Calculated properties

hexagonal NbB2 (space group P6/mmm), interstitial Cr (Cr(i)) diffusion
functional: DFT (r2SCAN)
remark: not checked against measurements; the ideal crystal is unstable in this method
in-plane migration barrier, (001) plane: 1.49 eV
migration energy for three-dimensional diffusion: 2.46 eV
dissolution energy of Cr at the rate-limiting saddle point (reference: bulk chromium): 8.76 eV
energy cost of the true interstitial over the most stable form, where it replaces a host atom on its site: 1.42 eV
diffusion barrier between interstitial sites, excluding paths that rest on a host atom's site: 0.07 eV

the reaction Ni(Me-amd)2* + O* → Ni(Me-amd)* + CH3NC(CH3)(O)NCH3* on Ni(111), Me-amd: N,N'-dimethylacetamidinate
functional: RPBE//rev-vdW-DF2
remark: this method puts whole depositions too far uphill
ΔrE for separately adsorbed species: 0.76 eV

first intermediate in the aqueous cleavage of the Si-As bond of SiH2(OH)-AsH2 (a cluster model of arsenic-doped silicon) by HF with H3O⁺, 3 further explicit waters, etchant at 1 mol/L, its parts already together, associative path; at this point: adduct
functional: ωB97M-V/SMD//B3LYP-D4
Wiberg index of the scissile Si–As bond to the leaving group: 0.96
charge of the central Si in Knizia's intrinsic atomic orbital scheme: 1.02 e
IAO charge on the leaving As: -0.09 e
Wiberg bond index of the newly formed Si–F bond: 0.52

one carbon atom introduced into the amorphous Ta36Si14N50 structure, in one cell, at the most stable site, with nearby atoms Ta 2.03, Ta 2.21, Ta 2.25, Ta 2.39, Ta 2.58 Å away, without zero-point energy
functional: DFT (r2SCAN)
remark: not checked against measurements; a most stable site has a host atom moved to another place, and a lower one may have been missed; a learned potential made the glass
Es at the most stable site per atom (diamond reference): -0.38 eV

(101) surface of α-cristobalite SiO2 with a single-silanol density of 4.9 nm⁻², O atom (in CrHO3; bonded to H and Cr; accepting an H bond from O, donating an H bond to O) of the adsorbed product of the step O-CrO2Cl* + H2O → O-CrO2(OH)* + HCl (earlier: CrO2Cl2 binds at O-H and loses Cl as HCl), coverage 0.61 per nm²
functional: r2SCAN ΔSCF on r2SCAN+rVV10 geometries
remark: not checked against measurements; the product may have lower forms; less sure, as electrons probably drifted into a level that the hole pulls down
O 1s XPS chemical shift referenced to the O atom bonded to Cr in the free CrO2Cl2 molecule: -0.91 eV
O 1s core-level shift minus its initial-state part, relative to O bonded to Cr in gas-phase CrO2Cl2: 0.09 eV

gallium zinc oxide (amorphous, 1 Ga per 5 Zn), Zn atom (bonded to 4 O; 3.54 Å from the defect) at an O vacancy holding two H (charge +2; as one H on metal and a hydroxyl; the missing O was bonded to 4 Zn; nearest metals Zn at 1.9 Å, Zn at 2.0 Å, Zn at 2.4 Å, Zn at 2.7 Å and Zn at 3.5 Å)
functional: DFT (r2SCAN)
remark: not checked against measurements; a learned potential made the glass; without the cell's charged background, about 0.2 eV higher per unit of positive charge; with the core hole its sign may differ
Zn 1s binding energy shift without final-state effects, relative to the Zn average in the defect-free film: -0.09 eV
Zn 1s BE shift (initial state only, same atom, defective minus pristine): 0.12 eV

indium zinc oxide (amorphous, 2 In per 1 Zn), In atom (bonded to 6 O at 2.13 to 2.35 Å) (the higher in coupling of 2 such), defect-free, quenched sample 3
functional: r2SCAN with semicore states
remark: such values missed their lab check, which had only other elements; a learned potential made the glass
C_Q(¹¹⁵In): -92 MHz

beta-Si3N4, Hf–vacancy complex (Hf(Si)–V(N)), on the N site with 3 Si neighbours at a mean 1.73 Å, net spin 0 μB at charge -1 and 1 μB at charge -2, in a metastable form at charge -2
functional: DFT (r2SCAN)
remark: such barriers missed their lab check, and real ones can be far lower
electron capture barrier Eb (classical, CCD, initial charge state q = -1): 0.00 eV
electron capture barrier from Marcus theory (initial charge state -1): 0.00 eV

ordered Hf0.5Zr0.5O2 (space group P2_1), Zr-site Re (Re(Zr)), an ordered alloy
functional: hybrid DFT (HSE06)
remark: spin-orbit coupling matters here, and is left out; less sure for a partly filled d or f shell; the host's gap may be too narrow
trap level Et − Ev (+3/+2): 1.61 eV
trap depth Ec − Et (+3/+2): 4.13 eV
trap level Et − Ev (+2/+1): 1.90 eV
trap depth Ec − Et (+2/+1): 3.84 eV
trap level Et − Ev (+1/0): 3.04 eV
donor ionization energy (+1/0): 2.70 eV

2H-MoS2:Nb (P63/mmc, [Nb] = 5.8×10²⁰ cm⁻³, 3.12% of Mo sites), bulk layered crystal, periodic array of neutral dopants, at the undoped r2SCAN+rVV10 lattice, no spin-orbit coupling
functional: HSE06 on r2SCAN+rVV10 geometries
remark: this method missed its lab check
computed bandgap shift of the undoped host with the same number of holes and a uniform compensating background: -0.048 eV
m*h,opt of the undoped host at matched carrier density with jellium compensation: 0.764 m_e
unscreened plasmon energy of the undoped host at matched hole density in a homogeneous neutralizing background: 1.02 eV

amorphous oxide with a metal composition of In:Ga:Zn = 4:1:1, O atom (bonded to 4 In; 2.92 Å from the defect) at an O vacancy with one H 4.2 Å away (charge -1; as H on metal; the missing O was bonded to 1 In and 2 Ga; the metals nearest to the vacant site are Zn at 1.7 Å, In at 1.8 Å, In at 2.3 Å, In at 2.4 Å and Ga at 3.5 Å)
functional: LAK on r2SCAN geometries
remark: such values missed their lab check; a learned potential made the glass; metals trap two of the electrons, and in HSE06 such forms are almost never as stable as charge +1
¹⁷O quadrupole coupling C_Q (eQV_zz/h): 1.92 MHz

bare Mo(110) surface, band of the in-plane vibration of H bonded to three Mo (the lower in wavenumber of 2 such; one mode per cell) at the reacting site after the step C5H5* → C5H4* + H* (earlier: Cp is adsorbed alone), 1.1 nm² cell
functional: DFT (PBEsol)
remark: not checked against measurements; the product may have lower forms
infrared intensity per cell for polarization perpendicular to the surface: 0.1 km/mol

first transition structure for H3O⁺-assisted scission of the Si-N bond of Si(CH2SiH3)(OH)2-NHSiH3, a molecular model of SiCN, by H3PO4 in water, 3 further explicit waters, etchant at 1 mol/L, its parts already together, associative path; at this point: Si-O forms
functional: ωB97M-V/SMD//B3LYP-D4
Wiberg index of the scissile Si–N bond to the leaving group: 0.54
charge of the central Si in Knizia's intrinsic atomic orbital scheme: 1.77 e
IAO charge on the leaving N: -0.93 e
Si-O Wiberg bond order (forming bond): 0.12

Si(100)-(2×1) bearing one H on each dimer atom, 6.8 per nm² of these then exchanged for Cl, one impact of a neutral 25 eV Ar atom, incident along the normal, on a line that passes 1.95 Å from Cl 1.9 Å above the top and 1.23 Å from Si 2.5 Å below the top, slab at 0 K, depths below the host's highest atom, negative above it
functional: r2SCAN molecular dynamics
remark: one trajectory, not a mean
nearest-neighbor distance dNN of the projectile at 39.2 fs: 2.56 Å
nearest-neighbor distance dNN of the projectile at 45.9 fs: 2.77 Å
nearest-neighbor distance dNN of the projectile at 66.5 fs: 1.70 Å
nearest-neighbor distance dNN of the projectile at 118.3 fs: 2.88 Å
nearest-neighbor distance dNN of the projectile at 328.3 fs: 2.54 Å
nearest-neighbor distance dNN of the projectile at 487.3 fs: 3.06 Å

gallium zinc oxide (amorphous, 1 Ga per 2 Zn), O atom (bonded to 4 Zn; 2.81 Å from the defect) at an O vacancy (charge 0; the missing O was bonded to 1 Ga and 3 Zn; nearest metals Zn at 1.4 Å, Ga at 1.7 Å, Zn at 1.9 Å, Zn at 2.4 Å and Zn at 3.4 Å)
functional: LAK on r2SCAN geometries
remark: such values missed their lab check; a learned potential made the glass
¹⁷O quadrupole coupling C_Q (eQV_zz/h): -1.60 MHz

amorphous oxide with a metal composition of In:Ga:Zn = 5:1:6, Zn atom (bonded to 5 O; 2.40 Å from the defect) at an O vacancy (charge +2; the missing O was bonded to 2 In and 2 Zn; nearest metals Zn at 2.1 Å, In at 2.2 Å, In at 2.3 Å, Zn at 2.4 Å and Zn at 3.2 Å)
functional: DFT (r2SCAN)
remark: such values missed their lab check; a learned potential made the glass; the sign means little, as η is near 1
⁶⁷Zn quadrupolar coupling constant C_Q: -18.9 MHz
EFG tensor asymmetry: 0.95

bare Al(111), reaction N2H4 → NH2* + NH2* (dissociative adsorption), 1.10 nm² cell
functional: RPBE//r2SCAN+rVV10
remark: not checked against measurements
energy of adsorption before reaction, with negative values for bound states: -0.37 eV
energy of the product relative to the separated reactants: -1.74 eV
ΔE_rxn from the separated reactants to the product, at the most favourable site found: -2.44 eV

gallium zinc oxide (amorphous, 5 Ga per 1 Zn), H atom (no metal; nearest O at 2.75 and 2.83 Å; H at 0.746 Å) at an O vacancy with two H 2.3 and 2.4 Å away (charge +1; as H2; the missing O was bonded to 3 Ga; the metals nearest to the vacant site are Ga at 1.7 Å, Ga at 2.6 Å, Ga at 2.8 Å, Ga at 2.9 Å and Ga at 3.4 Å)
functional: DFT (r2SCAN)
remark: a learned potential made the glass; this form is never the stable one in HSE06
local s spin magnetization inside the PAW sphere: 0.001 electrons

the reaction hfac* + HCOOH* → Hhfac* + HCOO* on Rh(100), Hhfac: hexafluoroacetylacetone (enol), hfac: hexafluoroacetylacetonate
functional: optB88-vdW//rev-vdW-DF2
remark: not checked against measurements
ΔrE for separately adsorbed species: -0.69 eV

alpha-Al2O3 (space group R-3c), Hg on Al's site, charge +2, spin 1/2, about C1 symmetry, nucleus: O with 3 Al at 1.92 to 2.10 Å and 1 Hg at 2.05 Å, 2.69 Å from the atom with the most spin
functional: hybrid DFT (HSE06)
Np↑ − Np↓ in the atom's PAW sphere: 0.041 electrons

the second transition state in the aqueous cleavage of the Al-N bond of AlCl2(H2O)-NHAl(OH)2(H2O) (a cluster model of AlN) by H2O2 (keeping its O-O bond), 3 further explicit waters, etchant at 1 mol/L, a path on which the metal first binds the new group; at this point: Al-N breaks
functional: B3LYP-D4/C-PCM
distance between the central Al and the leaving N: 3.080 Å
imaginary frequency (absolute value): 107 cm-1

2H-WS2:Te (P63/mmc, [Te] = 7.7×10²⁰ cm⁻³, 2.08% of S sites), bulk layered crystal, periodic array of neutral dopants, at the undoped r2SCAN+rVV10 lattice, no spin-orbit coupling
functional: LAK on r2SCAN+rVV10 geometries
remark: not checked against measurements
energy of the conduction-band valley on the K→H line at 0.25 of its length relative to the CB minimum, undoped host: 0.163 eV
Δ(E_valley − E_CBM) on doping for the conduction valley at fraction 0.25 from K toward H: 0.056 eV

Al(CH3)2 adsorbate on the Al-terminated (100) surface of RuAl precovered with 3.1 C₅H₅ per nm², 1.61 nm² cell
functional: r2SCAN+rVV10//rev-vdW-DF2
remark: the same calculation in rev-vdW-DF2 missed its lab check on clean surfaces; an adsorbed state may be short-lived; the clean surface's cell may differ in width; it binds differently on the clean surface
change in E_ads with respect to the pristine surface (positive = less strongly bound): 0.16 eV

the aqueous cleavage of the Si-Si bond of SiF3-SiH2F (a cluster model of silicon) by water, 3 further explicit waters, in pure water, associative path
functional: PBE0-D3(BJ)/SMD//B3LYP-D4
remark: this method missed its lab check; the change with temperature is unreliable
log10 of the Eyring rate constant per bond (s⁻¹) in pure water at 80 °C: -0.7
log10 of the Eyring rate constant per bond (s⁻¹) in pure water at 160 °C: 0.3

indium gallium oxide (amorphous, 1 In per 2 Ga), O atom (bonded to 2 Ga at 1.83 Å), defect-free, quenched sample 7
functional: r2SCAN with semicore states
remark: such values missed their lab check; a learned potential made the glass
¹⁷O quadrupole coupling C_Q (eQV_zz/h): 4.79 MHz

tetragonal (P42/nmc) Hf0.5Zr0.5O2, clamped to the polar phase's (101) plane at -1% biaxial strain, in its own lowest orientation, one quasi-random Hf16Zr16O64 cell
functional: DFT (LDA)
remark: the same calculation in r2SCAN+rVV10 missed its lab check
relative energy (polar Pca2_1 film = 0): 40.4 meV per formula unit

product complex of the gas-phase abstraction NbH3Cp2 + Cl → NbH2Cp2 + HCl, doublet
functional: r2SCAN-D4//ωB97X-D3(BJ)
remark: not checked against measurements
H − H(separated reactants) at 298 K: -212.5 kJ/mol

GaAlAs2:Be (P-4m2, 12.5% of Al sites, [Be] = 1.4×10²¹ cm⁻³), ordered alloy, periodic array of neutral dopants, at the undoped r2SCAN lattice, no spin-orbit coupling
functional: HSE06 on r2SCAN geometries
remark: this method missed its lab check
conductivity effective mass along c for the undoped host with rigid bands at the same hole concentration: 0.493 m_e
rigid-band in-plane (⊥ c) optical effective mass of the undoped host at the same hole density: 0.495 m_e

uncovered (10-10) face of ZnO in the wurtzite structure, reaction Hf(NEtMe)4 → Hf(NEtMe)3* + NEtMe* (dissociative adsorption), 1.34 nm² cell
functional: r2SCAN+rVV10
remark: this method missed its lab check on barriers; a higher saddle may lie on the way; a lower path may exist; crowded by its periodic images; other bonds change too; the saddle covers only a later part of the step; the saddle covers only part of the step
backward barrier from an intermediate: 0.49 eV

AlN (10-10) face with all top aluminum sites singly occupied by OH and all top nitrogen sites singly occupied by hydrogen, Si atom (in Cl5Si2; bonded to 3 Cl and Si) of the adsorbed product of the step O-H* + Si2Cl6 → O-Si(SiCl3)Cl2* + HCl (SiCl3 = trichlorosilyl), coverage 1.08 per nm²
functional: r2SCAN ΔSCF on r2SCAN+rVV10 geometries
remark: its lab check passed, but had no case like this; the surface is metastable, as it has a lower form; the product may have lower forms
Si 2p3/2 binding energy (referenced to the vacuum level of the adsorbate-free surface, calibrated to one measured line): 107.77 eV

gaseous Co(Me-amd)(NH2NH), Me-amd: N,N'-dimethylacetamidinate
functional: ωB97M-V//ωB97X-D3(BJ)
remark: a ground state's spin is unsure
ground-state spin multiplicity: 4

amorphous oxide with a metal composition of In:Ga:Zn = 2:3:1, O atom (neighbours Zn at 1.97 Å (which has 5 O), Ga at 1.98 Å (5 O), In at 2.24 Å (5 O), In at 2.41 Å (5 O)), defect-free, quenched sample 4, 1 eV broadening, energy scale calibrated to ZnO's measured peak
functional: r2SCAN with half a core hole
remark: not checked against measurements; a learned potential made the glass
cross section at the 1st of 4 maxima in the O K-edge NEXAFS spectrum: 1.01 Mb
O K-edge absorption cross section at the 2nd of 4 peaks: 0.95 Mb
O K-edge XANES intensity at the top of peak 3 of 4 (as a cross section): 0.84 Mb
σ_peak (O K-edge, peak 4 of 4): 0.54 Mb